DFT results

formula  symmetry  case  theory  remark  defect formation enthalpy ΔHf [eV]
Ta4NbMo3  Pmmm  neutral vacancy on the Nb sublattice, 32-atom cell, from the pure elements  PBEsol  -  3.15
MgAs2O6  P-31m  neutral vacancy on the As sublattice, 27-atom cell, from the pure elements  r2SCAN  -  11.89
Pd2AuSn  P4/mmm  neutral Au-on-Pd antisite, 32-atom cell, from the pure elements  MACE-MPA-0 (machine-learned potential)  -  0.78
Pu2O2S  P-3m1  neutral O vacancy, 30-atom cell, from the pure elements  TM  doubtful: it includes the strain energy of another functional's geometry  5.50